Relaxed structures from a DFT study of Mg on Al's site at the Al core of the 30° Shockley partial in AlAs (F-43m)

They can include metastable forms and reference structures, such as a clean host or a free molecule. Learned potentials proposed many of the starting structures, and made any amorphous part.

The host after the guest has left (288 Al and 288 As atoms), relaxed in r2SCAN:
576
Lattice="21.4726 -19.6914 0.9582 20.3661 19.6914 -0.876 0 0 16.0645" pbc="T T T"
As 12.514 9.41 -0.37
Al 14.848 10.22 -0.252
Al 28.775 10.272 -0.309
As 17.216 6.14 -0.2
As 24.189 6.142 -0.164
Al 19.536 6.954 -0.166
Al 26.493 6.975 -0.222
As 19.516 9.413 -0.184
As 26.472 9.424 -0.228
Al 21.836 10.234 -0.177
As 14.874 12.69 -0.231
Al 17.209 13.503 -0.155
Al 24.163 13.521 -0.176
As 21.947 2.859 -0.08
Al 17.271 3.679 -0.131
Al 24.248 3.688 -0.105
As 21.844 12.691 -0.146
As 17.268 15.967 -0.069
As 24.198 15.974 -0.101
Al 15.121 0.401 0.019
Al 22.075 0.404 0.048
Al 19.609 16.802 -0.04
As 12.844 -0.425 0.08
As 19.773 -0.413 0.058
Al 12.951 -2.874 0.248
Al 26.913 -2.875 0.24
As 29.34 -6.966 0.392
Al 10.717 -6.161 0.427
As 10.68 -3.734 0.401
As 31.685 -3.615 0.38
Al 31.667 -6.117 0.483
As 8.406 -6.983 0.596
Al 6.148 -2.863 0.724
Al 34.048 -2.904 0.783
As 6.24 -0.409 0.892
Al 3.98 0.419 0.939
As 34.319 -0.431 1.107
As 41.243 -0.425 1.086
Al 38.963 0.419 1.13
As 4.246 2.875 1.209
Al 6.625 3.64 1.294
Al 34.606 3.789 1.435
As 6.662 6.118 1.386
Al 32.256 0.672 1.529
As 34.597 6.22 1.496
As 32.279 3.047 1.646
Al 9.007 6.908 1.558
Al 11.345 10.242 1.616
As 11.432 2.805 1.685
As 13.705 6.13 1.715
Al 29.953 7.027 1.666
As 29.942 9.467 1.682
Al 13.742 3.661 1.793
Al 27.694 3.717 1.83
As 20.706 6.135 1.85
As 27.662 6.166 1.783
Al 16.031 6.947 1.794
Al 23.018 6.958 1.841
As 16.022 9.412 1.769
As 22.994 9.412 1.828
Al 18.35 10.227 1.822
Al 25.307 10.239 1.788
As 25.304 12.687 1.819
As 9.46 -0.543 1.875
As 18.454 2.861 1.898
As 25.414 2.863 1.91
Al 20.766 3.679 1.913
As 18.368 12.69 1.853
Al 20.696 13.513 1.872
Al 23.08 16.812 1.933
Al 18.577 0.406 2.043
Al 25.571 0.411 2.037
As 20.749 15.973 1.955
As 16.271 -0.41 2.067
As 23.274 -0.422 2.059
As 30.193 -0.41 2.055
Al 11.634 0.357 2.082
As 18.759 -16.812 2.198
Al 21.086 -15.984 2.17
As 21.149 -13.523 2.247
As 21.087 -3.69 2.183
Al 16.409 -2.864 2.193
Al 23.4 -2.878 2.194
Al 16.548 -12.671 2.296
Al 23.479 -12.709 2.263
As 16.538 -10.223 2.322
As 23.498 -10.245 2.288
Al 18.855 -9.412 2.282
Al 25.829 -9.442 2.336
As 18.829 -6.958 2.262
As 25.821 -6.973 2.306
Al 14.168 -6.134 2.329
Al 21.144 -6.147 2.252
As 14.109 -3.684 2.272
As 28.117 -3.685 2.288
Al 30.449 -2.877 2.341
Al 11.886 -9.397 2.441
As 11.858 -6.949 2.449
Al 28.149 -6.16 2.377
Al 9.539 -2.858 2.426
As 30.496 -10.294 2.477
As 32.835 -6.96 2.524
Al 7.247 -6.172 2.621
Al 35.179 -6.178 2.725
As 7.259 -3.739 2.696
As 35.226 -3.701 2.805
Al 37.587 -2.896 2.9
Al 7.532 0.379 2.912
As 2.86 -0.416 2.967
Al 0.571 0.416 3.026
As 37.755 -0.427 3.106
Al 35.495 0.466 3.155
As 7.796 2.827 3.325
As 35.674 2.906 3.429
Al 33.441 7.021 3.523
Al 10.171 3.571 3.616
As 10.179 6.066 3.603
As 12.512 9.408 3.648
Al 31.084 3.807 3.678
As 31.119 6.234 3.663
Al 12.505 6.923 3.7
Al 28.778 10.267 3.703
As 14.945 2.851 3.836
As 17.212 6.132 3.817
As 24.188 6.142 3.849
Al 26.49 6.979 3.795
As 19.515 9.409 3.833
As 26.471 9.427 3.787
Al 14.845 10.224 3.765
Al 21.836 10.232 3.84
As 14.867 12.699 3.787
Al 24.167 13.518 3.843
As 21.945 2.858 3.929
As 28.843 2.898 3.852
Al 17.266 3.671 3.888
Al 24.242 3.689 3.909
Al 19.533 6.949 3.851
As 21.847 12.69 3.872
Al 17.205 13.506 3.86
As 17.258 15.972 3.947
As 24.21 15.976 3.924
As 19.787 -0.419 4.044
Al 22.083 0.403 4.041
Al 28.994 0.462 4.034
Al 19.6 16.803 3.972
As 26.73 -0.426 4.075
Al 15.082 0.396 4.072
As 22.226 -16.813 4.17
Al 17.635 -15.971 4.221
Al 24.569 -15.995 4.182
As 17.6 -3.692 4.195
As 24.587 -3.699 4.223
Al 19.904 -2.873 4.175
As 12.771 -0.426 4.17
As 17.677 -13.515 4.293
As 24.632 -13.53 4.272
Al 20 -12.698 4.262
Al 26.974 -12.733 4.341
As 20.009 -10.239 4.287
Al 15.375 -9.413 4.337
Al 22.333 -9.427 4.291
As 15.349 -6.966 4.318
As 22.315 -6.967 4.268
Al 24.638 -6.162 4.3
Al 17.658 -6.145 4.266
Al 12.944 -2.874 4.289
Al 26.906 -2.884 4.265
As 26.996 -10.26 4.358
As 13.062 -10.234 4.415
As 29.337 -6.967 4.412
As 31.683 -3.627 4.418
Al 29.331 -9.452 4.462
Al 10.695 -6.127 4.476
Al 31.666 -6.128 4.506
As 10.641 -3.667 4.484
As 8.399 -6.984 4.613
Al 6.17 -2.889 4.743
Al 34.044 -2.896 4.812
As 6.357 -0.43 4.928
Al 4.059 0.411 4.981
As 34.287 -0.419 5.132
As 41.204 -0.421 5.084
Al 38.914 0.421 5.141
As 4.255 2.873 5.232
Al 6.614 3.67 5.313
As 6.66 6.138 5.406
Al 34.594 3.786 5.474
As 34.591 6.218 5.517
Al 9.006 6.916 5.577
Al 11.345 10.244 5.634
Al 32.238 0.674 5.674
As 11.392 2.776 5.711
As 32.264 3.052 5.682
As 13.693 6.11 5.734
Al 29.945 7.025 5.688
As 29.94 9.46 5.693
Al 13.731 3.636 5.812
As 27.653 6.166 5.798
Al 16.024 6.936 5.81
As 16.017 9.404 5.781
As 22.994 9.409 5.845
Al 18.346 10.222 5.836
Al 25.306 10.23 5.808
As 25.299 12.678 5.842
As 18.467 2.86 5.91
As 25.399 2.861 5.924
Al 20.776 3.679 5.929
Al 27.677 3.719 5.864
As 20.71 6.135 5.865
Al 23.021 6.955 5.859
As 18.365 12.686 5.865
Al 20.692 13.51 5.886
Al 23.069 16.81 5.948
As 16.343 -0.424 6.045
Al 18.629 0.406 6.04
As 20.742 15.97 5.965
As 23.242 -0.428 6.067
As 30.164 -0.421 6.081
Al 25.528 0.408 6.055
As 18.747 -16.813 6.218
Al 21.079 -15.986 6.186
As 21.081 -3.694 6.196
Al 16.439 -2.878 6.199
Al 23.392 -2.883 6.209
Al 11.645 0.36 6.239
As 21.143 -13.525 6.264
Al 16.543 -12.674 6.315
Al 23.474 -12.71 6.279
As 16.535 -10.227 6.338
As 23.494 -10.247 6.305
Al 18.851 -9.416 6.298
As 18.825 -6.962 6.276
As 25.816 -6.977 6.325
Al 14.188 -6.166 6.335
Al 21.14 -6.151 6.268
As 14.147 -3.717 6.265
As 28.107 -3.69 6.312
Al 11.898 -9.447 6.436
Al 25.826 -9.446 6.357
As 11.889 -7.013 6.424
Al 28.143 -6.164 6.4
Al 30.439 -2.884 6.379
As 30.495 -10.29 6.495
As 32.835 -6.961 6.546
Al 7.244 -6.199 6.648
Al 9.549 -3.002 6.615
Al 35.173 -6.164 6.745
As 7.236 -3.761 6.741
As 35.213 -3.686 6.836
Al 37.574 -2.888 6.918
As 2.844 -0.416 6.957
Al 0.556 0.418 7.011
Al 7.359 0.408 7.043
As 37.716 -0.42 7.125
Al 35.437 0.455 7.245
As 9.551 -0.612 7.279
As 7.777 2.842 7.34
As 35.657 2.902 7.464
As 10.174 6.07 7.621
Al 33.432 7.013 7.552
Al 10.168 3.579 7.653
Al 31.074 3.81 7.725
As 31.107 6.239 7.679
Al 12.504 6.923 7.718
As 12.511 9.406 7.665
Al 28.773 10.248 7.722
As 14.97 2.852 7.847
As 17.218 6.139 7.831
Al 26.491 6.967 7.82
As 19.515 9.411 7.848
As 26.468 9.415 7.806
Al 14.844 10.222 7.777
As 14.869 12.693 7.795
As 28.83 2.891 7.863
Al 17.284 3.68 7.899
Al 24.248 3.684 7.936
As 24.188 6.137 7.868
Al 19.539 6.952 7.867
Al 21.835 10.23 7.857
As 21.839 12.687 7.888
Al 17.205 13.505 7.872
Al 24.157 13.512 7.864
As 24.181 15.965 7.942
Al 28.942 0.449 8.042
As 21.949 2.856 7.95
As 17.26 15.968 7.953
Al 19.597 16.804 7.983
As 12.996 -0.469 8.127
As 19.791 -0.418 8.071
As 26.68 -0.427 8.075
Al 15.239 0.404 8.057
Al 22.086 0.401 8.069
As 22.222 -16.813 8.183
Al 17.615 -15.974 8.242
Al 24.566 -15.994 8.203
As 17.608 -3.695 8.215
As 24.575 -3.703 8.239
Al 19.91 -2.873 8.194
As 17.67 -13.517 8.312
As 24.629 -13.531 8.287
Al 19.993 -12.7 8.279
As 20.004 -10.241 8.304
Al 22.327 -9.43 8.308
As 15.353 -6.973 8.339
As 22.308 -6.97 8.285
Al 24.631 -6.165 8.318
Al 17.661 -6.149 8.285
Al 13.016 -2.93 8.293
Al 26.889 -2.881 8.286
Al 26.973 -12.739 8.37
As 26.995 -10.265 8.38
As 13.061 -10.241 8.437
Al 15.374 -9.421 8.357
As 29.336 -6.968 8.431
As 31.687 -3.623 8.441
Al 29.329 -9.452 8.481
Al 10.753 -6.302 8.479
Al 31.664 -6.118 8.524
As 10.78 -3.899 8.487
As 8.407 -7.008 8.632
Al 6.124 -2.88 8.774
Al 34.041 -2.828 8.846
As 6.19 -0.424 9.009
Al 3.939 0.424 9.02
As 41.216 -0.422 9.078
Al 38.933 0.419 9.131
As 34.172 -0.367 9.196
As 4.238 2.876 9.256
Al 6.616 3.638 9.359
As 6.66 6.115 9.434
Al 34.54 3.771 9.505
As 34.587 6.21 9.541
Al 9.003 6.91 9.601
As 11.445 2.801 9.711
As 32.232 3.03 9.681
As 13.708 6.128 9.747
Al 29.944 7.029 9.708
As 29.941 9.462 9.714
Al 11.343 10.244 9.651
Al 13.764 3.662 9.823
As 27.659 6.153 9.821
Al 16.035 6.947 9.825
As 16.021 9.411 9.796
Al 25.31 10.236 9.824
As 9.617 -0.634 9.851
As 18.47 2.864 9.929
Al 20.779 3.682 9.948
Al 27.703 3.701 9.899
As 20.713 6.138 9.882
Al 23.025 6.958 9.877
As 22.997 9.412 9.861
Al 18.348 10.226 9.853
As 18.361 12.688 9.882
As 25.308 12.685 9.854
Al 20.687 13.51 9.904
As 30.07 -0.437 10.016
As 25.414 2.86 9.95
As 20.726 15.968 9.982
Al 23.05 16.807 9.97
As 16.363 -0.421 10.095
As 23.249 -0.425 10.097
Al 11.815 0.376 10.079
Al 18.644 0.41 10.076
Al 25.54 0.406 10.086
As 18.746 -16.814 10.228
Al 21.073 -15.984 10.2
As 21.08 -3.693 10.218
Al 16.456 -2.876 10.223
Al 23.391 -2.881 10.23
As 21.14 -13.524 10.278
Al 16.533 -12.677 10.335
Al 23.471 -12.711 10.296
As 23.489 -10.249 10.321
Al 18.849 -9.416 10.316
As 18.825 -6.962 10.297
As 25.809 -6.983 10.342
Al 21.139 -6.15 10.286
As 14.171 -3.722 10.303
As 28.089 -3.703 10.325
Al 32.198 0.678 10.337
As 16.533 -10.228 10.359
Al 25.821 -9.449 10.376
Al 14.198 -6.171 10.36
Al 28.133 -6.168 10.415
Al 30.404 -2.852 10.37
As 30.494 -10.294 10.512
Al 11.908 -9.468 10.476
As 11.91 -7.044 10.483
Al 9.598 -3.033 10.452
As 32.837 -6.96 10.559
Al 7.255 -6.183 10.66
As 7.265 -3.74 10.736
Al 35.178 -6.17 10.752
As 35.234 -3.7 10.829
Al 37.59 -2.889 10.928
As 2.775 -0.422 10.992
Al 7.563 0.314 11.003
Al 0.51 0.423 11.039
As 37.793 -0.43 11.123
Al 35.506 0.389 11.195
As 7.836 2.776 11.352
As 35.66 2.863 11.46
As 10.185 6.06 11.631
Al 33.434 7.019 11.571
Al 10.201 3.563 11.671
Al 31.135 3.843 11.726
As 31.106 6.268 11.705
Al 12.509 6.924 11.733
As 12.513 9.407 11.679
Al 28.778 10.263 11.739
As 17.219 6.139 11.848
Al 26.496 6.974 11.832
As 26.473 9.423 11.822
Al 14.846 10.222 11.794
As 14.868 12.692 11.811
As 14.967 2.857 11.865
As 28.889 2.867 11.886
Al 17.282 3.68 11.917
As 24.192 6.141 11.886
Al 19.539 6.954 11.883
As 19.517 9.413 11.864
Al 21.837 10.233 11.872
As 21.843 12.69 11.902
Al 17.203 13.504 11.892
Al 24.162 13.519 11.876
As 24.196 15.972 11.947
As 21.951 2.86 11.969
Al 24.25 3.686 11.951
As 17.256 15.967 11.976
Al 19.592 16.803 12.006
As 12.899 -0.441 12.134
As 19.799 -0.415 12.104
As 26.698 -0.425 12.117
Al 15.17 0.404 12.07
Al 22.093 0.405 12.097
Al 28.99 0.395 12.061
As 22.213 -16.81 12.199
Al 24.558 -15.989 12.225
As 17.612 -3.69 12.244
Al 19.913 -2.871 12.218
Al 17.602 -15.982 12.251
As 17.67 -13.522 12.326
As 24.627 -13.526 12.305
Al 19.991 -12.7 12.294
As 20.003 -10.241 12.322
Al 22.326 -9.429 12.325
As 22.308 -6.968 12.304
Al 24.631 -6.163 12.335
Al 17.664 -6.144 12.307
As 24.574 -3.702 12.26
Al 12.987 -2.897 12.292
Al 26.889 -2.877 12.3
Al 26.974 -12.742 12.39
As 26.999 -10.266 12.395
Al 15.378 -9.413 12.379
As 15.357 -6.966 12.369
As 29.342 -6.963 12.442
As 31.7 -3.599 12.431
As 13.071 -10.24 12.474
Al 29.331 -9.448 12.497
Al 10.736 -6.213 12.481
Al 31.668 -6.099 12.531
As 10.725 -3.786 12.469
As 8.411 -6.99 12.647
Al 6.145 -2.862 12.782
Al 34.08 -2.866 12.84
Al 32.285 0.677 12.939
As 6.23 -0.412 12.955
Al 3.967 0.416 12.994
As 41.205 -0.424 13.119
As 34.42 -0.447 13.237
Al 38.929 0.418 13.163
As 4.25 2.87 13.261
Al 6.641 3.605 13.36
As 6.668 6.093 13.437
Al 34.575 3.78 13.489
As 34.601 6.217 13.555
Al 9.008 6.903 13.609
As 9.451 -0.559 13.715
As 11.44 2.795 13.735
As 32.29 3.008 13.698
Al 29.947 7.039 13.726
As 29.941 9.473 13.737
Al 11.343 10.244 13.663
Al 13.75 3.657 13.843
As 13.707 6.127 13.763
As 27.662 6.157 13.833
Al 16.033 6.947 13.841
As 16.021 9.412 13.813
Al 25.311 10.241 13.838
As 18.465 2.865 13.947
Al 27.71 3.703 13.872
As 20.712 6.139 13.899
Al 23.024 6.96 13.891
As 22.998 9.414 13.877
Al 18.349 10.226 13.869
As 18.365 12.688 13.898
As 25.309 12.69 13.868
Al 20.691 13.512 13.919
As 25.419 2.863 13.964
Al 20.774 3.682 13.963
As 20.737 15.971 13.997
Al 23.064 16.81 13.977
As 16.325 -0.413 14.104
As 23.254 -0.422 14.127
As 30.302 -0.359 14.065
Al 11.636 0.337 14.098
Al 18.616 0.41 14.09
Al 25.548 0.408 14.106
As 18.745 -16.813 14.24
Al 21.071 -15.982 14.216
As 21.082 -3.69 14.242
Al 16.431 -2.867 14.239
Al 23.394 -2.878 14.249
As 21.143 -13.521 14.294
Al 16.544 -12.67 14.348
Al 23.472 -12.705 14.312
As 23.495 -10.242 14.336
Al 18.853 -9.411 14.335
As 18.826 -6.957 14.32
Al 21.141 -6.147 14.306
As 14.139 -3.696 14.314
As 28.124 -3.677 14.331
As 16.538 -10.221 14.38
Al 25.828 -9.439 14.388
As 25.823 -6.97 14.355
Al 14.183 -6.145 14.374
Al 28.15 -6.149 14.424
Al 30.444 -2.808 14.365
As 30.496 -10.298 14.524
Al 11.898 -9.428 14.487
As 11.887 -6.995 14.487
Al 9.552 -2.859 14.451
As 32.835 -6.958 14.569
Al 7.254 -6.165 14.674
As 7.265 -3.73 14.749
Al 35.181 -6.184 14.774
As 35.237 -3.716 14.855
Al 37.591 -2.893 14.954
As 2.807 -0.418 14.991
Al 7.588 0.314 15.004
Al 0.535 0.421 15.055
As 37.806 -0.432 15.179
Al 35.549 0.451 15.215
As 7.825 2.785 15.382
As 35.685 2.899 15.471
As 10.183 6.065 15.648
Al 33.437 7.033 15.574
Al 10.188 3.569 15.677
Al 31.115 3.802 15.685
As 31.121 6.235 15.711
Al 12.507 6.927 15.747
As 14.958 2.858 15.882
As 28.866 2.897 15.896
Al 29.046 0.454 16.013
As 26.764 -0.417 16.117
As 22.219 -16.81 16.211
Al 24.566 -15.992 16.228
Al 19.899 -2.869 16.234
Al 17.633 -15.971 16.269
As 17.681 -13.514 16.341
As 24.631 -13.528 16.316
Al 20.001 -12.695 16.312
As 20.012 -10.237 16.338
Al 22.334 -9.424 16.341
As 22.318 -6.964 16.319
Al 24.641 -6.156 16.347
Al 17.653 -6.137 16.324
As 17.592 -3.683 16.26
As 24.593 -3.693 16.272
Al 26.978 -12.745 16.389
As 26.999 -10.267 16.404
Al 15.371 -9.402 16.393
As 15.342 -6.953 16.384
As 13.057 -10.216 16.488
Al 29.332 -9.453 16.508
